Calculated properties

crystal; space group; method; remark; formation energy from the elements [eV per atom]
TaVB₄; Immm; PET-OMAD-S (machine-learned potential); -; -0.74
AgCuO₄; Imma; SevenNet-l3i5 (machine-learned potential); doubtful: it relaxed to a cell whose proportions differ from the given one's by over 8%; 0.19
MnFe₃; P-6m2; DFT (PBEsol); -; -0.04
Cd2Hg2TeSe3; P3m1; MACE-MPA-0 (machine-learned potential); -; -0.40